| Crystal | Case | Functional | Remark | Result |
|---|---|---|---|---|
| amorphous SiO2 slab terminated with OH at an areal density of 4.1 nm⁻² | etch step (*O)SiF3 + CF4(g) → *OCF3 + SiF4(g) (CF4 breaking the last Si-O back bond; once the site has reacted with 2 HF), at the silicon atom originally bound to fluorine at 1.56, 1.57 and 1.57 Å and to oxygen at 1.60 Å, with the 1.60 Å bond being cleaved, 1.45 nm² slab model | transition-state theory on HSE06-D3(BJ)//r2SCAN+rVV10 with a CCSD(T) cluster correction | r2SCAN+rVV10 missed its lab check on barriers; one patch of a glass that a learned potential made; one site of one small amorphous model; the surface is metastable, as it has a lower form | base-10 logarithm of the reaction rate in s⁻¹ per unoccupied site, starting from the gaseous reactant at 1 Torr and 25 °C -47.8; base-10 logarithm of the reaction rate in s⁻¹ per unoccupied site, starting from the gaseous reactant at 1 Torr and 250 °C -26.5; base-10 logarithm of the reaction rate in s⁻¹ per unoccupied site, starting from the gaseous reactant at 1 Torr and 600 °C -15.0; log10(k/s⁻¹) for barrier crossing from the adsorbed state at 25 °C -39.8; log10(k/s⁻¹) for barrier crossing from the adsorbed state at 250 °C -17.7 |
| H-passivated Si(001)-(2×1) | reaction Ge2H6(g) + H* → GeH3* + GeH4(g) (exchange with a surface group; the molecule's Ge atom gives one of its own H atoms to the leaving group, and takes the surface's) at a surface Si atom, 2.36 nm² supercell | transition-state theory on HSE06-D3(BJ)//r2SCAN+rVV10 | not checked against measurements; a lower path may exist | log₁₀ of the rate of crossing the barrier from the gas, per free site, in s⁻¹, at p = 1 Torr and T = 400 °C -7.7; log₁₀ of the rate of crossing the barrier from the gas, per free site, in s⁻¹, at p = 1 Torr and T = 600 °C -5.2; log₁₀ of the rate of crossing the barrier from the gas, per free site, in s⁻¹, at p = 1 Torr and T = 800 °C -3.6; log₁₀ of the rate of crossing the barrier from the gas, per free site, in s⁻¹, at p = 1 Torr and T = 1000 °C -2.5; log10(k/s⁻¹) from the adsorbed state at 400 °C -0.4; log10(k/s⁻¹) from the adsorbed state at 600 °C 2.8 |
| Si0.5Ge0.5(100)-(2×1), with one F on each dimer atom | etch step (*Si)GeF3 + HF(g) → *SiH + GeF4(g) (HF breaking the last Ge-Si back bond; once the site has reacted with 2 F2), at a site where one Ge atom starts bonded to F at 1.70, F at 1.74, F at 1.75, Si at 2.38 Å, 1.22 nm² cell | transition-state theory on RPBE//r2SCAN+rVV10 | r2SCAN+rVV10 missed its lab check on barriers; one random arrangement of the alloy | log10 of the rate per vacant site in s⁻¹ for barrier crossing from the gas phase, 1 Torr and 25 °C -30.1; log10 of the rate per vacant site in s⁻¹ for barrier crossing from the gas phase, 1 Torr and 250 °C -16.0; log10 of the rate per vacant site in s⁻¹ for barrier crossing from the gas phase, 1 Torr and 600 °C -8.4 |